Calculated properties

- orthorhombic TiNb7N8 (Pmmm, no. 47): GGA-PBEsol volume 10.4 Å3/atom